Computed values

With GGA-PBEsol, we obtain for YGe₂TaO₈ in I-4m2, #119 (+4.5% uniaxial strain along [001], other dimensions held) an energy relative to the unstrained cell of 30.79 meV/atom and a uniaxial stress, positive in tension of 17.71 GPa.
With GGA-PBEsol, we obtain for CdGa4Sb4S in R3m (+0.8% uniaxial strain along [11-20]) an energy relative to the unstrained cell of 0.342 meV/atom and a uniaxial stress, positive in tension of 0.590 GPa.
With GAM, we obtain for Sn₈S₄SeTe₃ in C2/m, #12 (-1% uniaxial strain along [001]) an energy relative to the unstrained cell of 0.312 meV/atom and a uniaxial stress, positive in tension of -0.347 GPa.
With GGA-PBEsol, we obtain for Ca₃SiO in Imma, #74 (-4.5% biaxial strain in the (010) plane, other dimensions held) an energy relative to the unstrained cell of 48.73 meV/atom and a mean in-plane stress, positive in tension of -9.656 GPa.
Calculations on brookite titanium(IV) oxide in Pbca, #61 (-1.5% biaxial strain in the (001) plane) with Buckingham (force field) yield an energy relative to the unstrained cell of 4.406 meV/atom and a mean in-plane stress, positive in tension of -4.491 GPa.
Calculations on SnHgZn₂S₄ in I-42m, #121 (-3% biaxial strain in the (001) plane) with PET-MAD-S 1.6 (machine-learned potential) yield an energy relative to the unstrained cell of 6.473 meV/atom and a mean in-plane stress, positive in tension of -1.485 GPa.
With r²SCAN, we obtain for scheelite-type YVO4 in I41/a (+2.4% biaxial strain in the (100) plane, other dimensions held) (remark: doubtful: two programs disagree under PBEsol) an energy relative to the unstrained cell of 12.96 meV/atom.
Calculations on MgLa2TaO6 in R-3 (-1% biaxial strain in the (11-20) plane) with PET-MAD-S 1.6 (machine-learned potential) yield an energy relative to the unstrained cell of 2.011 meV/atom and a mean in-plane stress, positive in tension of -2.619 GPa.
Calculations on Ti₄SnS₁₀ in C2/m, #12 (+3.6% biaxial strain in the (001) plane, other dimensions held) with rev-vdW-DF2 yield an energy relative to the unstrained cell of 14.58 meV/atom and a mean in-plane stress, positive in tension of 3.207 GPa.
With CHGNet 0.3.0+D3(BJ) (machine-learned potential), we obtain for In₅Ga₃As₅Sb₃ in R3m, #160 (-2.4% biaxial strain in the (0001) plane) (remark: doubtful: it relaxed to a cell whose proportions differ from the given one's by over 8%) an energy relative to the unstrained cell of 1.968 meV/atom and a mean in-plane stress, positive in tension of -0.559 GPa.
With SevenNet-l3i5 (machine-learned potential), we obtain for Fe₆Co₂Pt₃Ni in Amm2, #38 (+2.25% biaxial strain in the (100) plane, other dimensions held) an energy relative to the unstrained cell of 15.08 meV/atom and a mean in-plane stress, positive in tension of 8.063 GPa.
Calculations on In₂Ga₃N₅ in R3m, #160 (-0.5% uniaxial strain along [11-20]) with GGA-PBEsol yield an energy relative to the unstrained cell of 0.229 meV/atom and a uniaxial stress, positive in tension of -1.031 GPa.